{"compound": "CsCu2I3", "space_group": "Cmcm, No. 63", "method": "GW (G0W0 from HSE06)", "calculated E_gap [eV]": 3.6}
{"compound": "Al2VO5", "space_group": "C2/c, No. 15", "method": "r²SCAN+U", "calculated E_gap [eV]": 1.6}